First-principles data

polar orthorhombic (Pca21) HfO2 with Ba on 6.25% of the cation sites and Nb on 12.5% of the cation sites, relaxed lattice parameters and positions (zero stress), one Hf26Nb4Ba2O64 SQS, no configurational averaging | r²SCAN (remark: not checked against measurements) | bulk modulus (Voigt–Reuss–Hill average) 170 GPa | isotropic aggregate shear modulus, (GV + GR)/2 95 GPa
P21/c-phase HfO2 with 6.25% of the cation sites taken by Sc and 3.12% of the anion sites taken by H, relaxed lattice parameters and positions (zero stress), one Hf30Sc2O62H2 SQS, no configurational averaging | r2SCAN+rVV10 (remark: not checked against measurements) | bulk modulus (Voigt–Reuss–Hill average) 202 GPa | isotropic aggregate shear modulus, (GV + GR)/2 101 GPa
polar orthorhombic (Pca21) Hf0.5Zr0.5O2 with La on 3.12% of the cation sites and P on 3.12% of the cation sites, stress-free, one quasi-random Hf15Zr15LaPO64 cell | r2SCAN+rVV10 (remark: not checked against measurements) | bulk modulus (Voigt–Reuss–Hill average) 202 GPa | isotropic aggregate shear modulus, (GV + GR)/2 99 GPa
polar orthorhombic (Pca21) HfO2 with Ba on 3.12% of the cation sites and W on 3.12% of the cation sites, stress-free, one quasi-random Hf30BaWO64 cell | r²SCAN (remark: not checked against measurements) | bulk modulus (Voigt–Reuss–Hill average) 186 GPa | isotropic aggregate shear modulus, (GV + GR)/2 103 GPa
polar Pca2₁ phase of Hf0.5Zr0.5O2 with 6.25 cat.% Tm and compensating vacancies on 1.56% of O sites, relaxed lattice parameters and positions (zero stress), one Hf15Zr15Tm2O63 SQS, no configurational averaging | r²SCAN (remark: not checked against measurements) | bulk modulus (Voigt–Reuss–Hill average) 209 GPa | isotropic aggregate shear modulus, (GV + GR)/2 103 GPa
polar Pca2₁ phase of Hf0.75Zr0.25O2 with 12.5 cat.% Gd and compensating vacancies on 3.12% of O sites, relaxed lattice parameters and positions (zero stress), one Hf21Zr7Gd4O62 SQS, no configurational averaging | r²SCAN (remark: not checked against measurements) | bulk modulus (Voigt–Reuss–Hill average) 202 GPa | isotropic aggregate shear modulus, (GV + GR)/2 90 GPa
Pca2₁ ZrO2:C (1.56% anion-site substitution, 1.56% of O sites vacant for charge compensation), Zr32CO62 cell at its equilibrium lattice parameters | PBEsol (remark: not checked against measurements) | bulk modulus (Voigt–Reuss–Hill average) 211 GPa | isotropic aggregate shear modulus, (GV + GR)/2 96 GPa
tetragonal (P42/nmc) Hf0.5Zr0.5O2:Gd,F with Gd at a cation-site fraction of 12.5% and F at an anion-site fraction of 6.25%, relaxed lattice parameters and positions (zero stress), one Hf14Zr14Gd4O60F4 SQS, no configurational averaging | r2SCAN+rVV10 (remark: not checked against measurements) | bulk modulus (Voigt–Reuss–Hill average) 194 GPa | isotropic aggregate shear modulus, (GV + GR)/2 64 GPa
monoclinic (P21/c) ZrO2 with Sc on 6.25% of the cation sites and W on 3.12% of the cation sites, stress-free, one quasi-random Zr29Sc2WO64 cell | r2SCAN+rVV10 (remark: not checked against measurements) | bulk modulus (Voigt–Reuss–Hill average) 166 GPa | isotropic aggregate shear modulus, (GV + GR)/2 91 GPa
polar orthorhombic (Pca21) Hf0.5Zr0.5O2 with Ge on 3.12% of the cation sites and Ce on 3.12% of the cation sites, relaxed lattice parameters and positions (zero stress), one Hf15Zr15GeCeO64 SQS, no configurational averaging | r²SCAN (remark: not checked against measurements) | bulk modulus (Voigt–Reuss–Hill average) 203 GPa | isotropic aggregate shear modulus, (GV + GR)/2 103 GPa